Computed values

r²SCAN+SOC predicts that the point defect V_Zn⁰ in YSc₂Zn (P4mm) (32-atom cell) has a density of states N(E) averaged over approximately E_F ± 0.4 eV of 1.341 states/eV per atom.
rVV10 gives a two-dimensional crystal of MgSn₃O₄ (C2/m) (2 layers) a cleaving energy of 0.44 J m⁻².
r²SCAN+rVV10 gives the point defect Ag_Cu in GeCu₂O₄ (C2/c) (1 in 8) a net μ_spin per cell of 2 Bohr magnetons and a largest on-site spin moment of 0.688 Bohr magnetons.
r²SCAN+SOC gives WIr (P4/mmm) a density of states N(E) averaged over approximately E_F ± 0.2 eV of 0.415 states/eV per atom and an average v_F of 7.945 10⁵ m/s.
r2SCAN meta-GGA gives a film, in (112̄0) orientation, of HgBiAs (about 8 Å thick) an electron affinity of 3.65 eV.
DFT (PBEsol) gives a CsLiTlBi(112̄0) slab (R3m) (4.9 Å film) a VBM depth below vacuum of 3.48 eV.
r2SCAN meta-GGA gives the point defect Au_Pd in BaPd₃Ga₂ (P6/mmm) (1 in 18) a density of states N(E) averaged over approximately E_F ± 0.4 eV of 0.351 states/eV per atom.
HSE06 hybrid DFT gives a SnSe₃(100) slab (P2₁/m) (16.8 Å film) (remark: doubtful: the gap is so narrow that the bands may be crossed or inverted) a computed E_gap of 0.14 eV.
rVV10 predicts that a two-dimensional crystal of Ag₂TeI₆ (P3̄1m) (2 layers) has a VBM depth below vacuum of 5.82 eV.
r2SCAN meta-GGA predicts that a monoclinic nickel tungsten oxide(110) slab (7.1 Å film) (remark: not the ground state) has a VBM depth below vacuum of 7.72 eV.
EAM (force field) gives ZrTiPd (I4mm) (remark: doubtful: it relaxed to a cell whose proportions differ from the given one's by over 8%) a Voigt–Reuss–Hill shear modulus of 26.43 GPa, a polycrystalline Young's modulus (Hill) of 74.64 GPa, a stiffness matrix element C11 of 147.6 GPa, a stiffness matrix element C12 of 140.9 GPa, a stiffness matrix element C13 of 137.3 GPa and a stiffness matrix element C33 of 148.1 GPa.
PBEsol+U predicts that the (101) surface of La2Ni2O5 (P42/m) (8.3 Å film) (remark: doubtful: it includes the strain energy of another functional's geometry) has an E_surf of 1.40 J m⁻².